DFT results

When LiMnTiO4 (C2/c) is calculated with r2SCAN meta-GGA, the volume is 10.5 Å³/atom.
We ran HSE06 hybrid DFT on Sr2Ge3O8 (C2/m) and found that its formation energy is -2.17 eV/atom.
We ran self-consistent phonons (a learned potential corrected by r²SCAN, on DFT's structure as the potential relaxed it when warm) on Sc2ZnN (Cmcm) (temperature: 300) and found that its lowest static frequency in the superlattice at 300 K by SCPH in a potential corrected to r2SCAN is 25 cm⁻¹, its static frequency of the softest mode that doubles the cell at 300 K by SCPH in a potential corrected to r2SCAN is 50 cm⁻¹, its static frequency of the lowest optical mode at Γ at 300 K by SCPH in a potential corrected to r2SCAN is 89 cm⁻¹, its anharmonicity σ, with zero-point motion, at 300 K by SCPH in a potential corrected to r2SCAN is 0.18, its volume at 300 K by SCPH in a potential corrected to r2SCAN is 15.22 Å³ per atom and its vibrational free energy at 300 K by SCPH in a potential corrected to r2SCAN is 14.5 meV per atom.
We ran r2SCAN meta-GGA on the (111) o-hafnium dioxide surface (Pca21) (remark: may be polar) and found that its surface energy is 1.65 J/m2.
When Ta8Fe (I4/mmm) (gap: HSE06) is calculated with an index that was given by hand (remark: with an index that was given by hand), the mask's difference in best focus between two pitches is 7.7 nm, the thickness for an optical density of 3 at 193 nm is 47 nm, the contrast of the mask's dense lines is 93.2 %, the film's refractive index n at 193 nm is 1.65 and the film's extinction coefficient k at 193 nm is 2.30.
When ScTi9N10 (P-1) is calculated with r2SCAN meta-GGA, the density is 5.31 g/cm³, the energy above competing phases is 5 meV/atom, the cohesive energy is 6.67 eV/atom and the states at Fermi level is 0.38 per eV per atom.
When ZnH2Se2O8 (P21/c) is calculated with HSE06 hybrid DFT, the calculated band gap is 5.22 eV.
When ScCo3B2 (P6/mmm) is calculated with r2SCAN meta-GGA, the bulk modulus is 226 GPa.